DFT results

We ran r2SCAN+rVV10 on full-Heusler Ba2AuSb and found that its computed lowest direct bandgap is 1.20 eV and its computed E_gap with SO coupling is 0.81 eV.
We ran r2SCAN on MgGa2Bi (space group P4/mmm) and found that its plasma energy ħω_p is 7.64 eV, its Fermi-surface rms average of vF is 12.2 ×10⁵ m/s, its product of resistivity and mean free path is 10.6 ×10⁻¹⁶ Ω m², its lowest free-carrier plasma energy is 7.52 eV, its max. plasma freq. is 7.70 eV and its product of resistivity and electron mean free path along the most favourable axis is 10.6 ×10⁻¹⁶ Ω m².